Computed values

SevenNet-0 (machine-learned potential) run on TiGe2O6 (No. 5) finished: formation energy from the elements = -2.13 eV/atom
PET-OMAD-S (machine-learned potential) run on HfTi2 (No. 187) finished: formation energy from the elements = 0.06 eV/atom
r2SCAN run on NbAs2 (No. 12) (remark: doubtful: it includes the strain energy of another functional's geometry) finished: formation energy from the elements = -0.61 eV/atom
PET-OMat-S (machine-learned potential) run on InAl2P3 (P3m1) finished: formation energy from the elements = -0.47 eV/atom
PET-OMat-S (machine-learned potential) run on CdNiSe2 (No. 160) finished: formation energy from the elements = -0.27 eV/atom
MACE-MPA-0 (machine-learned potential) run on In3SbAs2 (No. 36) finished: formation energy from the elements = -0.20 eV/atom
r2SCAN run on ordered Sn0.5Si0.5O2 (No. 7) finished: formation energy from the elements = -2.21 eV/atom
PBE+D3(BJ) run on Ga4Te2SeS (No. 6), two-dimensional crystal, 1 layer finished: formation energy from the elements = -0.39 eV/atom